First-principles data

formula & symmetry & theory & E_f [eV atom⁻¹] \\
\hline
Y₆RhIr₅ & Cmmm, no. 65 & r2SCAN meta-GGA & -0.87 \\
EuZnH₄ & Pnma, no. 62 & r2SCAN meta-GGA & -0.41 \\